First-principles data

r2SCAN+rVV10 with HSE06 band edges gives the orthorhombic CaCl2 (100)/hexagonal WS2 (0001) heterojunction a valence band offset ΔEv (positive if lower in the substrate) of -3.37 eV and a conduction band offset ΔEc (positive if lower in the substrate) of 2.18 eV.